Computed values

RPBE//rev-vdW-DF2 gives the reaction RuCp2* → Ru(cyclo[CCHCHCHCH])(Cp)* + H* on Ru(0001) precovered with 3.8 CO per nm² (surface cell area 1.59 nm²) (remark: any barrier to entering the layer is left out) a transition-state energy relative to the gas-phase reactant of 0.72 eV.